{"compound": "the first transition state in the aqueous cleavage of the Si-O bond of Si(CH3)(OH)2-OSiH3 (a cluster model of a low-k organosilicate) by H3PO4", "system": "4 further explicit waters, etchant at 1 mol/L, associative path; at this point: Si-O forms", "method": "B3LYP-D4/C-PCM", "Si-O distance (bond to the leaving group) [Å]": 1.679, "magnitude of the imaginary frequency [cm-1]": 99, "Si-O distance (forming bond) [Å]": 2.306, "angle between the forming bond and the bond to the leaving group [degrees]": 173}
{"compound": "the second intermediate in the aqueous cleavage of the Si-O bond of SiF3-OSiH3 (a cluster model of SiO2) by HF2⁻", "system": "no further explicit waters, etchant at 1 mol/L, associative path; at this point: adduct", "method": "B3LYP-D4/C-PCM", "Si-O distance (bond to the leaving group) [Å]": 1.982}
{"compound": "intermediate 2 of the aqueous Si(OH)3-OSi(OH)2F + HF reaction (Si-O bond breaking, cluster model of SiO2)", "system": "3 further explicit waters, etchant at 1 mol/L, associative path; at this point: adduct", "method": "B3LYP-D4/C-PCM", "Si-O distance (bond to the leaving group) [Å]": 1.898, "Si-F distance (new bond) [Å]": 1.696, "angle between the new bond and the bond to the leaving group [degrees]": 179}
{"compound": "the third intermediate in the aqueous cleavage of the Si-N bond of SiF3-NHSiH3 (a cluster model of silicon nitride) by HF2⁻ with NH4⁺", "system": "3 further explicit waters, etchant at 1 mol/L, its parts already together, associative path; at this point: adduct", "method": "B3LYP-D4/C-PCM", "Si-O distance (new bond) [Å]": 1.828, "angle between the new bond and the bond to the leaving group [degrees]": 87}
{"compound": "the intermediate in the aqueous cleavage of the Si-O bond of Si(OSiH3)3-OH (a cluster model of SiO2) by F⁻ with NH4⁺", "system": "3 further explicit waters, etchant at 1 mol/L, its parts already together, associative path; at this point: adduct", "method": "B3LYP-D4/C-PCM", "Si-O distance (bond to the leaving group) [Å]": 1.685, "Si-F distance (new bond) [Å]": 1.723, "angle between the new bond and the bond to the leaving group [degrees]": 87}
{"compound": "the second intermediate in the aqueous cleavage of the Si-O bond of Si(OH)F2-OSi(OH)3 (a cluster model of SiO2) by two HF", "system": "3 further explicit waters, etchant at 1 mol/L, its parts already together, associative path; at this point: adduct", "method": "B3LYP-D4/C-PCM", "Si-O distance (bond to the leaving group) [Å]": 1.629}
{"compound": "intermediate in the aqueous cleavage of the Si-O bond of Si((CH2)3NH2)(OH)2-OSiH3 (a cluster model of a low-k film or a silane's monolayer) by H3PO4", "system": "3 further explicit waters, etchant at 1 mol/L, associative path; at this point: adduct", "method": "B3LYP-D4/C-PCM", "Si-O distance (bond to the leaving group) [Å]": 1.750}
{"compound": "Si(OSiH3)F2-OSiH3 cluster model of SiO2 at the third transition state of silicon–oxygen bond scission by HF2⁻ in water", "system": "1 further explicit water, etchant at 1 mol/L, associative path; at this point: Si-O breaks and 2 H transfers", "method": "B3LYP-D4/C-PCM", "Si-O distance (bond to the leaving group) [Å]": 2.140, "magnitude of the imaginary frequency [cm-1]": 165}
{"compound": "third intermediate in the aqueous cleavage of the Si-O bond of Si(C6H5)(OH)2-OSiH3 (a cluster model of a low-k film or a silane's monolayer) by HF with H3O⁺", "system": "3 further explicit waters, etchant at 1 mol/L, its parts already together, associative path; at this point: adduct", "method": "B3LYP-D4/C-PCM", "Si-O distance (bond to the leaving group) [Å]": 1.994, "Si-F distance (new bond) [Å]": 1.691, "angle between the new bond and the bond to the leaving group [degrees]": 174}
{"compound": "the fifth transition state in the aqueous cleavage of the Si-O bond of SiF3-OSiH3 (a cluster model of SiO2) by H3PO4", "system": "4 further explicit waters, etchant at 1 mol/L, associative path; at this point: Si-O breaks", "method": "B3LYP-D4/C-PCM", "Si-O distance (bond to the leaving group) [Å]": 2.229, "magnitude of the imaginary frequency [cm-1]": 59}
{"compound": "initial intermediate of water attack on the Si-O bond in Si(OH)F2-OSiH3, a cluster model for SiO2, in aqueous solution", "system": "6 further explicit waters, in pure water, associative path; at this point: adduct", "method": "B3LYP-D4/C-PCM", "Si-O distance (bond to the leaving group) [Å]": 1.648}
{"compound": "second intermediate in the aqueous cleavage of the Si-O bond of SiF3-OSn(OH)3 (a cluster model of a silicate of Sn) by water (helped by H3PO4)", "system": "3 further explicit waters, etchant at 1 mol/L, associative path; at this point: adduct", "method": "B3LYP-D4/C-PCM", "Si-O distance (bond to the leaving group) [Å]": 1.628}
{"compound": "first intermediate in the aqueous cleavage of the Si-O bond of SiF-O at a corner of the prism Si6O9, on the edge between its two triangles, whose other corners bear H (a cluster model of SiO2) by water (helped by H3PO4)", "system": "3 further explicit waters, etchant at 1 mol/L, associative path; at this point: adduct", "method": "B3LYP-D4/C-PCM", "Si-O distance (bond to the leaving group) [Å]": 1.647}
{"compound": "product complex of the gas-phase ligand exchange MoO2(acac)2 + SiH(CH3)3 → MoH(O)2(acac) + Si(CH3)3(OC(CH3)(CHC(CH3)(O)))", "system": "singlet; acac: acetylacetonate", "method": "ωB97X-D3(BJ)", "Si-O distance (bond that the reaction forms) [Å]": 1.70, "Si-O Mayer bond order (bond that the reaction forms)": 0.92}
{"compound": "the first intermediate in the aqueous cleavage of the Si-O bond of Si(OH)F2-OH by H3PO4 with H3O⁺", "system": "3 further explicit waters, etchant at 1 mol/L, its parts already together, associative path; at this point: adduct", "method": "B3LYP-D4/C-PCM", "Si-O distance (bond to the leaving group) [Å]": 1.677}
{"compound": "second transition state in the aqueous cleavage of the Si-O bond of SiF3-OAl(OH)2(H2O) (a cluster model of a silicate of Al) by HF with H3O⁺", "system": "3 further explicit waters, etchant at 1 mol/L, its parts already together, associative path; at this point: 2 H transfers", "method": "B3LYP-D4/C-PCM", "Si-O distance (bond to the leaving group) [Å]": 1.645, "magnitude of the imaginary frequency [cm-1]": 655}